CoNiRh [I4mm] was studied in r²SCAN with spin–orbit coupling, where its orbital moment μL of Rh for spins parallel to the c axis equals 0.057 μ_B and its orbital magnetic moment of rhodium with spins along the a axis equals 0.066 μ_B.
A vacancy on the S sublattice in Cu₂Al₂Te₃S [C2, no. 5] was studied in DD-RSH-CAM, where its charge-state transition level (-1/0) referenced to the VBM equals 1.58 eV, its charge-state transition level (-1/0) under the CBM equals 0.89 eV, its charge-state transition level (-2/-1) referenced to the VBM equals 1.96 eV and its charge-state transition level (-2/-1) under the CBM equals 0.51 eV.
Within r²SCAN with HSE06 band edges, Nb at the U position in Na₂Ba₂UO₂S₄ [P1̄, no. 2] (in the growth environment that most promotes this defect) (remark: further charges may be stable) is found to have an E_form (EF at midgap) of 1.05 eV.
Within PBE0, Ba on Hf's site next to C on O's site in monoclinic HfO2 [P21/c] (remark: the host may rearrange around Ba_Hf–C_O(+6); Ba_Hf–C_O(+6) may not be converged; the host may rearrange around Ba_Hf–C_O(+4); Ba_Hf–C_O(+4) may not be converged) is found to have a charge-state transition level (+4/+6) referenced to the VBM of 0.80 eV.
Within r²SCAN with spin–orbit coupling, Ca₂Co₅C₄ [Fmmm, no. 69] is found to have an anisotropy constant K of 0.25 MJ/m³ and an E_MCA of 0.037 meV per magnetic atom.
Within r²SCAN shifted to the HSE06 gap, SrAg2TeO6 [P21/c] is found to have an absorption coefficient at 589 nm from direct transitions of 70 per μm.
Within HSE06 with spin–orbit coupling, holes in the valence band of Bi₁₀O₁₂(SeO₄)₃ [C2, no. 5] (remark: The holes are so heavy that they may hop rather than move in bands, which the calculation assumes) is found to have a maximum power factor divided by relaxation time at 300 K of 7.1 ×10¹⁰ W/(m K² s), a maximum power factor divided by relaxation time at 600 K of 8.9 ×10¹⁰ W/(m K² s) and a maximum power factor divided by relaxation time at 900 K of 10 ×10¹⁰ W/(m K² s).
Mn4SnS8 [R-3m] was studied in r²SCAN with spin–orbit coupling, where its anisotropy constant K equals -0.048 MJ/m³ and its E_MCA equals -0.020 meV per magnetic atom.